formula & space group & theory & spectral reflectance R(λ) at 450 nm [%] & spectral reflectance R(λ) at 550 nm [%] & spectral reflectance R(λ) at 633 nm [%] & spectral reflectance R(λ) at 650 nm [%] \\
\hline
HfRhGa$_4$ & Cmcm & r2SCAN & 55 & 59 & 58 & 58 \\
Y$_3$Ga$_4$Ge$_2$ & P$\bar{6}$2m & r2SCAN & 59 & 55 & 62 & 63 \\